Calculated properties

Compound; Symmetry; Method; Result
Cd2MgSSe2; Cmc2_1; ensemble Monte Carlo (on r2SCAN's valleys corrected by HSE06); "fall of the electrons' velocity between the field of its maximum and twice that field 31 %; maximum drift velocity of electrons 1.74 10⁷ cm/s; field at which electrons reach 90% of their maximum velocity 46 kV/cm; electron mobility along the field by Monte Carlo 420 cm²/(V s); field at the electrons' peak velocity 58 kV/cm; mean energy of electrons at 100 kV/cm 0.961 eV"
AsTeY; Pnma; ensemble Monte Carlo (on r2SCAN's valleys corrected by HSE06); "fall of the electrons' velocity between the field of its maximum and twice that field 15 %; maximum drift velocity of electrons 0.65 10⁷ cm/s; field at which electrons reach 90% of their maximum velocity 9.8 kV/cm; electron mobility along the field by Monte Carlo 800 cm²/(V s); mean energy of electrons at 100 kV/cm 0.247 eV; mean velocity of electrons over their first 50 nm at 100 kV/cm 0.62 10⁷ cm/s"
AsGe2P3Zn2; C2; ensemble Monte Carlo (on r2SCAN's valleys corrected by HSE06); "fall of the electrons' velocity between the field of its maximum and twice that field 6 %; maximum drift velocity of electrons 0.718 10⁷ cm/s; field at which electrons reach 90% of their maximum velocity 39 kV/cm; electron mobility along the field by Monte Carlo 600 cm²/(V s); mean energy of electrons at 100 kV/cm 0.174 eV; mean velocity of electrons over their first 50 nm at 100 kV/cm 0.84 10⁷ cm/s"
wurtzite-stannite CdCu2S4Si; -; ensemble Monte Carlo (on r2SCAN's valleys corrected by HSE06); "fall of the electrons' velocity between the field of its maximum and twice that field 27 %; maximum drift velocity of electrons 1.63 10⁷ cm/s; field at which electrons reach 90% of their maximum velocity 39 kV/cm; electron mobility along the field by Monte Carlo 530 cm²/(V s); field at the electrons' peak velocity 53 kV/cm; mean energy of electrons at 100 kV/cm 0.552 eV"